Calculated properties

| Formula | Space group | Method | Magnetic moment per atom [μB/atom] |
|---|---|---|---|
| disilver chromate (Ag2CrO4) | I-42d, #122 | r2SCAN+U | 0.00 |
| Co2As | P-62m | PBE | 0.38 |